Computed values

Calculations on orthorhombic K2IrH7 [Imm2] with r2SCAN yield a ΔHf of -0.41 eV per atom. Calculations on Ca2LaH7 [R3m] with r²SCANh yield a ΔHf of -0.65 eV per atom. Calculations on KGdF4 [P4/mmm] with r2SCAN yield a shear elastic modulus of 35 GPa and a Young modulus of 90 GPa. With r2SCAN, we obtain for zircon-type ytterbium arsenate a ΔHf of -2.40 eV per atom. Calculations on hexagonal Zr2Be3Zn [P63/mmc] with r2SCAN yield a shear elastic modulus of 83 GPa and a Young modulus of 200 GPa. Calculations on monoclinic gadolinium borate [P21] with r²SCAN+rVV10 yield a ΔHf of -3.31 eV per atom. With r²SCAN+U, we obtain for Be2CrF7 [R-3] a net magnetic moment μ of 0.30 μ_B/atom. Calculations on tetragonal Cr2AsO6 [P42/mnm] with PBE yield a net magnetic moment μ of 0.00 μ_B/atom. Calculations on monoclinic Nb3IrB3 [C2/m] with PBE yield a density of 10.04 g cm⁻³, a decomposition energy (negative if stable) of 44 meV atom⁻¹, a cohesive energy of the solid of 7.44 eV per atom and a DOS(EF) of 0.43 per eV per atom. With HSE06, we obtain for hexagonal LuYF6 [P-6] an average volume per atom of 13.2 Å³ per atom. With r²SCAN+rVV10, we obtain for monoclinic K2TlBiCl6 [Pc] a decomposition energy (negative if stable) of 29 meV atom⁻¹. With HSE06, we obtain for trigonal MgZr2N2Cl4 [P-3m1] a calculated electronic band gap of 2.84 eV.